Calculated properties

| formula | symmetry | case | method | remark | result |
|---|---|---|---|---|---|
| monoclinic GeH2F2 | C2/m, #12 | - | MS0 | doubtful | hole mass (harmonic mean over directions) 2.312 m_e |
| triclinic C3H6N10O3 | P1, #1 | at 8 GPa | PBEsol+D3(BJ) | - | hole mass (harmonic mean over directions) 1.765 m_e |
| monoclinic KHSe | P2_1/m, #11 | - | BEEF-vdW | doubtful: it relaxed to a cell whose proportions differ from the given one's by over 8% | hole mass (harmonic mean over directions) 0.997 m_e; shear modulus (Hill average) 5.96 GPa; Young's modulus (Hill average) 15.33 GPa; Poisson's ratio (Hill average) 0.285; longitudinal speed of sound in a polycrystal 2.895 km/s |
| rock-salt RbF | Fm-3m | +2% uniaxial strain along [001], other dimensions held | WC | doubtful | hole mass (harmonic mean over directions) 2.800 m_e |
| Ag2Bi2ZrO4Se2 | I4/mmm | - | rev-vdW-DF2 | - | hole mass (harmonic mean over directions) 0.581 m_e |
| SrPb2Te2Se | Immm | - | AK13 | - | hole mass (harmonic mean over directions) 0.252 m_e |
| tetragonal magnesium zinc oxide (Mg2ZnO3) | I4/mmm, #139 | +1% biaxial strain in the (100) plane | DFT (LDA) | doubtful | hole mass (harmonic mean over directions) 0.808 m_e |
| tetragonal ordered Hg0.4Cd0.6S0.8Se0.2 | I-4m2, #119 | - | DFT (r2SCAN) | - | hole mass (harmonic mean over directions) 0.201 m_e |
| triclinic Sb2SnTeSe4 | P1, #1 | - | OFR2 | - | hole mass (harmonic mean over directions) 0.583 m_e |
| monoclinic C3H3BrN2S3 | P2_1/m, #11 | - | r²SCAN+D3(BJ) | - | hole mass (harmonic mean over directions) 2.533 m_e |
| C14H6Br2O2 | P-1 | at 2 GPa | HSE06+D3(BJ) | doubtful | hole mass (harmonic mean over directions) 4.452 m_e |
| rhombohedral lithium silver aluminum oxide (Li3AgAl4O8) | R-3m, #166 | - | DFT (r2SCAN) | - | hole mass (harmonic mean over directions) 1.551 m_e |